Experimentally, Bi4Ge3O12 (I-43d) has a band gap of 4.1 eV (eulytite, 298 K, approximate). eulytine-type Bi4Ge3O12 was studied in DFT-HSE06, where its calculated least direct gap equals 4.99 eV.